orthorhombic TaW₃Mo₄ (Pmmm) / DFT-r2SCAN (remark: without LO-TO splitting) / highest-frequency Γ mode without LO–TO splitting 270 cm-1
CuAl2Se3Cl (Cm) / SevenNet-0 (machine-learned potential) / E_form -0.87 eV per atom
In2SiGeS6 (Cm) / optB86b-vdW (remark: doubtful) / harmonic average of the effective mass of holes over crystal directions 0.672 m0
monoclinic NiGa₂S₄ (C2/m), -3% uniaxial strain along [010] / DFT (LDA) / net spin moment 0.00 μB/atom